First-principles data

Formula, Space group, System, Theory, Result
monoclinic Ta₂SiTe₄, "P2₁/c, #14", -, r²SCAN+rVV10, crystal density 8.30 g/cm³; decomposition energy ΔEd (compound minus competing phases) -22 meV atom⁻¹; atomization energy per atom 4.95 eV per atom
triclinic AlSbI₄Br₂, "P-1, #2", Be at the Al position, "the study of a defect (r²SCAN+rVV10, against HSE06's band edges, with one trapped carrier's self-interaction removed)", impurity formation energy for a Fermi level at the center of the band gap 0.86 eV
CuVO3, R3c, -, r²SCAN+U, crystal density 5.37 g/cm³; decomposition energy ΔEd (compound minus competing phases) 78 meV atom⁻¹
tetragonal HgBe₄Te₅ (mercury beryllium telluride), "I-4, #82", interstitial H, "the study of a defect (r²SCAN+rVV10, against HSE06's band edges)", "defect formation energy (DFE) with EF at the center of the band gap, under defect-favoring growth conditions 1.72 eV"